First-principles data

crystal; space group; theory; bulk modulus [GPa]
TiAg2In; F-43m; PET-OMAD-S (machine-learned potential); 106
Cs2SrMgBi2; P-4m2; HSE12; 16